DFT results

[PBE+D3(BJ)] CdPTe3 (C2/m), uniaxially strained by -1.5% along [100] (remark: doubtful: the gap is so narrow that the bands may be inverted): effective mass of electrons = 0.32 mₑ
[SevenNet-l3i5 (machine-learned potential)] copper indium diselenide (CuInSe2) (P-4m2): E_form = -0.4 eV/atom [measured: CuInSe2 (I-42d): formation enthalpy = -200 kJ/mol]
[PBEsol] KYAg10 (P6/mmm), +1.6% uniaxial strain along [1-100], other dimensions held: average DOS within approximately ±0.4 eV of the Fermi level = 0.419 states/eV per atom, E_strain = 1.627 meV per atom, stress along the uniaxial loading direction (positive for tension) = 1.613 GPa
[MS2] SnCuO2, freestanding sheet, uniaxially strained by +1.6% along a shortest lattice vector (remark: doubtful): electron work function = 4.8 eV
[r2SCAN] Zn2InAlO5 (P6_3/mmc), +2% (0001) biaxial strain, out-of-plane dimension fixed (remark: without LO-TO splitting): highest phonon wavenumber at q = 0 (without LO–TO splitting) = 734 1/cm
[PBEsol] Pt7Si4 (Imm2), at 2 GPa: distance from Si to its farthest first-shell neighbor = 3.089 Å, volume strain εV = -0.872 %
[PET-OMat-S (machine-learned potential)] ordered Ta0.2Nb0.8C (C2/m): mean atomic volume = 11 A^3/atom
[SevenNet-l3i5 (machine-learned potential)] zincblende copper(I) fluoride: E_form = -0.8 eV/atom